triclinic C10H9AgF3N3O3S (P-1, triclinic) / r²SCAN+rVV10 / bulk modulus 16 GPa
tetragonal GaAg2BO4 (I-4, tetragonal) / DFT-r2SCAN / bulk modulus 153 GPa